First-principles data

Y$_6$GaAs$_2$Se$_3$ (C2/m, #12), $\mathrm{As_{Se}}$[0] (site 1 of 2), 36-atom simulation cell, with respect to the elemental phases / r2SCAN+SOC (remark: doubtful: it includes the strain energy of another functional's geometry) / E$_{form}$ 0.63 eV
Ca4MgTe5 (R-3m), (11-20) surface, 6.6 Å film / HSE / average nearest-neighbour interatomic distance 3.049 Å / extent of the slab's atomic coordinates along the surface normal 4.661 Å / minimum interatomic distance 2.848 Å
Y$_3$Ir$_2$NiAl$_3$ (P$\bar{6}$2m, #189), (10$\bar{1}$0)-oriented surface, 17.9 Å thick film / MACE-MPA-0 (machine-learned potential) / surface formation energy 1.36 J/m^2
V$_4$Ni$_2$P$_3$ (Amm2, #38), (010)-oriented surface, 20.9 Å thick film / HISS / N(E) within ~0.2 eV of E$_F$ 0.317 states/eV per atom
Tl$_2$TiFCl$_4$ (P4/mmm, #123) / PBE0 / calculated energy gap between occupied and unoccupied states 3.002 eV / largest atomic spin magnetic moment 0.754 μ_B
RbI$_3$ (Pnma, #62), (010)-oriented surface, 13.1 Å thick film / LDA / ionization energy 6.05 eV
K2HfTiS4 (P2/m) / GGA-PBEsol / mean atomic volume 20.6 Å³/atom
Sb$_6$STe$_8$, $\mathrm{v_{Te}}$[0] (site 2 of 3) in a sheet, 30-atom simulation cell, with respect to the elemental phases / r²SCAN / E$_{form}$ 1.21 eV